First-principles data

Formula	Functional	Remark	Bond dissociation energy at 0 K [eV]
cleavage of the IrCl–F bond in gas-phase IrFCl	CCSD(T)//ωB97X-D3(BJ)	not checked against measurements	4.69
cleavage of the SiF2Cl–I bond in gas-phase SiF2ClI	B2GP-PLYP-D3(BJ)//ωB97X-D3(BJ)	not checked against measurements	3.26